First-principles data

| Compound | Symmetry | Case | experiment | Method | Remark | Static dielectric constant |
|---|---|---|---|---|---|---|
| Li2O | Fm-3m | - | static permittivity = 8.8 (polycrystal, 298 K) | PBEsol | - | 7.3 |
| cubic HfO2 | Fm-3m | - | static permittivity = 22 (single crystal, 298 K, stabilized with 15% yttria) | PBE | - | 38.7 |
| 2H-carborundum | P63mc | ε_biax = -0.75% in the (10-10) plane | unstrained SiC (phase not stated): static permittivity = 10.03 | PBEsol | - | 10.6 |
| Y2O3 | R-3c | -1.5% biaxial strain in the (0001) plane | Y2O3 (Ia-3): static permittivity = 15 (gate dielectric) | PBE | - | 15.9 |
| 2H-WSe2 | P63/mmc | -1% biaxial strain in the (0001) plane | unstrained WSe2 (P63/mmc): static permittivity = 16 (in the basal plane) | LDA | - | 13.1 |
| cubic BaZrO3 | Pm-3m | +1.6% biaxial strain in the (110) plane, other dimensions held | unstrained BaZrO3 (perovskite, Pm-3m): static permittivity = 43 (298 K) | PBE | - | 113.7 |
| Pd3P2S8 | P-3m1 | - | - | PBE+D3(BJ) | - | 8.1 |
| AlB3N4 | P3m1 | - | - | PBEsol | - | 8.5 |
| GeO4Ti | Cmmm | - | - | PBE | doubtful | 149.2 |
| wurtzite CdS | P63mc | - | static permittivity = 9.5 (298 K) | PBEsol | doubtful | 9.7 |
| ordered Sn0.2Si0.8C | P3m1 | +1.5% [11-20] uniaxial strain | - | PBEsol | - | 11.3 |
| O6SnSr2Ti | I4/m | - | - | LDA | - | 27.7 |
| Al4P3As | I-42m | - | - | PBEsol | - | 10.8 |
| B4 magnesium monoxide | - | - | MgO (rocksalt, Fm-3m): static permittivity = 9.83 (300 K) | PBE | - | 6.2 |
| O6Sn2Th | P-31m | - | - | PBEsol | - | 15.1 |
| zinc-blende beryllium monosulfide | - | - | - | PBEsol | - | 7.3 |
| ordered SrZr0.5Ti0.5O3 | I4/m | - | - | PBEsol | - | 74.0 |
| common salt | - | with the lattice vectors of NaBr | unstrained NaCl (rock-salt, Fm-3m): static permittivity = 5.62 | PBE+D3(BJ) | - | 9.8 |
| beta-disodium disulfide | P63/mmc | under 4 GPa pressure | - | PBE | - | 6.9 |
| α-quartz SiO2 | P3221 | +2% uniaxial strain along [0001] | unstrained SiO2 (quartz, P3121): static permittivity = 4.68 (single crystal) | PBEsol | - | 4.6 |
| elpasolite cesium sodium indium chloride | - | ε_biax = -1.6% in the (001) plane | - | PBEsol | - | 8.1 |
| BN | F-43m | - | static permittivity = 7 (cubic) | r2SCAN+D3(BJ)-ATM | - | 6.9 |
| Al3As2P | P3m1 | ε_biax = +2.4% in the (0001) plane | - | PBEsol | - | 11.6 |
| AlBN2 | C2 | - | - | PBEsol | - | 20.6 |